crystal & method & dTS(C–C) of the breaking bond [angstrom] & modulus of the imaginary harmonic frequency of the transition structure on a rigid slab [cm^-1] & net Bader charge of the adsorbate at the transition state [e] & zero-point energy contribution to the forward activation barrier [eV] \\
\hline
reaction cyclo[C(CHC)CCHCHCH]* → cyclo[CCCHCHCH]* + CHC* on Al-terminated Ni2Al3(10-11) & rev-vdW-DF2 & 1.98 & 351 & -4.46 & -0.09 \\
ring opening of adsorbed cyclo[C(CH3)(O)CHCCCH] to CH3C(O)CHCCCH* on Rh(100) & rev-vdW-DF2 & 2.26 & 421 & -0.71 & -0.10 \\
scission of surface-bound CH3C(O)2CHC(C)O into surface-bound CH3C(O)2CHCO and a carbon adatom on Ir(100) & rev-vdW-DF2 & 2.24 & 336 & -1.30 & -0.08 \\